Computed values

| Formula | System | Method | ZPE [eV] |
|---|---|---|---|
| gaseous NiH(acac)⁻ | doublet, anion of: (acetylacetonato)hydridonickel | ωB97X-D3(BJ) | 3.170 |